{"formula": "LiYPb", "sg": "Pnma", "xc": "r2SCAN", "density [g/cm³]": 7.03, "energy above competing phases [meV/atom]": -79, "cohesive energy [eV/atom]": 3.52, "states at Fermi level [per eV per atom]": 0.18}
{"formula": "BiTa2S4", "sg": "R-3m", "xc": "PBEsol", "density [g/cm³]": 8.29, "states at Fermi level [per eV per atom]": 0.44}
{"formula": "ThReSi3", "sg": "I4mm", "xc": "r2SCAN+rVV10", "density [g/cm³]": 9.13, "cohesive energy [eV/atom]": 6.27, "states at Fermi level [per eV per atom]": 0.465}
{"formula": "CsAu2Zn", "sg": "R-3m", "xc": "r2SCAN+rVV10", "density [g/cm³]": 8.56, "energy above competing phases [meV/atom]": 68, "cohesive energy [eV/atom]": 2.77, "states at Fermi level [per eV per atom]": 0.25}